Computed values

When SnZnS2 [P63mc] is calculated with r²SCAN+rVV10, the E_f is -0.60 eV per atom.